{"formula": "alpha-LiAlO2", "sg": "No. 166", "xc": "GW (G0W0@PBE)", "calculated minimum direct energy gap [eV]": 9.345}
{"formula": "C", "sg": "No. 227", "case": "under 16 GPa", "lab value": "C (diamond, Fd-3m) at ambient pressure: smallest direct gap 7.3 eV (Γ25'v to Γ15c)", "xc": "SCC-DFTB (tight binding)", "calculated minimum direct energy gap [eV]": 7.134}